Calculated properties

DFT (r2SCAN) predicts that the H_i–P_Si complex in hafnon (HfSiO4) has a metastable (+2/+1) double donor level above the valence band of 4.71 eV, a metastable (+1/0) donor level above the valence band of 2.00 eV, a metastable (0/-1) acceptor level above the valence band of 5.60 eV, a metastable (-1/-2) double acceptor level above the valence band of 4.64 eV and a metastable (-2/-3) triple acceptor level above the valence band of 6.28 eV.
DFT (r2SCAN) gives the beta-YF3 (001) surface (terminated by 2 F over F) an occupied surface-state level above the bulk VBM of 0.54 eV, a depth of empty surface states below the conduction band minimum of 0.75 eV and a direction-averaged surface stress (tensile positive) of 0.9 N/m.
DFT (r2SCAN) gives the calcium–antimony anti-site defect pair in Ca3SbO6 [R-3] (charge: 0) a swap energy ΔE_swap for two nearby atoms of 1.87 eV.
DFT (r2SCAN) gives the BaP2O6 (001) surface [P2_12_12_1] (terminated by O over O and P, from the bulk band edges) a conduction band minimum below the vacuum level of 1.41 eV.
DFT (r2SCAN) gives the La3NbO7 (110) surface [Cmcm] (terminated by half a plane of O over O, from the bulk band edges) an ionization potential (IP) of 5.68 eV.
DFT (r2SCAN) gives the LaAu (001) surface [Cmcm] (terminated by LaAu over LaAu) a displacement of surface lanthanum atoms away from the middle of the slab of -0.07 Å and a displacement of surface gold atoms away from the middle of the slab of -0.14 Å.
DFT (r2SCAN) gives the Si_Hf–Ca_Hf complex in monoclinic HfO2 (remark: some electrons of Ca_Hf–Si_Hf(-3) may be the host's own) a (-2/-3) triple acceptor level above the valence band of 4.38 eV.
DFT (r2SCAN) predicts that the (10-1) surface of LaPt2Ge2 [P21/c] (ending in Pt over La (out of LaGe) and Ge) has a work function φ of 3.12 eV.
DFT (r2SCAN) predicts that the (103) surface of CaCu2Al5 [Immm] (ending in Cu over 2 Al) has a direction-averaged surface stress (tensile positive) of 1.2 N/m.
r2SCAN with HSE06 band edges gives Va_Ta in wolframite InTaO4 [P2/c] (in the growth environment that most promotes this defect) (remark: further charges may be stable) a ΔH_f (E_F = E_VBM + E_g/2) of 7.08 eV.
r2SCAN+rVV10 with HSE06 band edges predicts that Va_As in Cd2Sn2AsP3 [C2] (remark: further charges may be stable) has a zero-phonon line for hole capture in charge state -1 of 0.60 eV, a reorganization energy for hole capture by the q = -1 defect of 0.14 eV, an avg. phonon energy (h⁺ capture at q = -1) of 20 meV, a S (Huang–Rhys, lower bound) for h⁺ capture at q = -1 of 6.8, a ΔE_b (classical, nonradiative hole capture, q = -1) of 0.40 eV and an emission peak energy for radiative hole capture in charge state -1 of 0.47 eV.
r2SCAN with HSE06 band edges predicts that Zn_Si in Si2ON2 [Cmc2_1] has an emission bandwidth at 300 K for electron capture by a center of charge -1 of 0.71 eV.
r2SCAN with HSE06 band edges predicts that B vacancy in NaPbB5O9 [P21/c] (site 4e at 0.41 0.56 0.13) has a 0–0 transition energy for electron capture starting from charge state -2 of 3.16 eV, a reorganization energy for electron capture by the q = -2 defect of 1.28 eV, a ⟨ħω⟩ (e⁻ capture, initial q = -2) of 61 meV, a classical electron capture barrier ΔE_b (initial charge -2) of 0.68 eV, a luminescence band maximum for radiative capture of an electron by the defect with charge -2 of 1.87 eV and an emission bandwidth at 300 K for electron capture by a center of charge -2 of 0.73 eV.
DFT (r2SCAN) predicts that the YCrO4 (110) surface [I4_1/amd] (terminated by 2 O over YCr) has a surface energy γ of 0.80 J/m^2.
r2SCAN+rVV10 gives the (010) surface of InGaAlSb3 [Imm2] (ending in InGaAlSb3 over InGaAlSb3) a displacement of surface indium atoms away from the middle of the slab of -0.51 Å, a displacement of surface gallium atoms away from the middle of the slab of -0.52 Å and a displacement of surface aluminum atoms away from the middle of the slab of -0.55 Å.
hybrid DFT (HSE06) gives the Mg_Zn–Li_Zn complex in wurtzite ZnO [P6_3mc] (remark: shallow levels aren't counted) a highest thermodynamically stable charge state of 0 e and a minimum stable defect charge q of -1 e.